We ran MS2 on tetragonal HfRb4S4 (space group I-42m, #121) (remark: doubtful: it includes the strain energy of another functional's geometry) and found that its energy of formation is -1.41 eV per atom.

We ran PET-OMat-S (machine-learned potential) on trigonal In2NP (space group P3m1, #156) (P3m1 order with 38% unlike pairs) and found that its energy of formation is 0.06 eV per atom.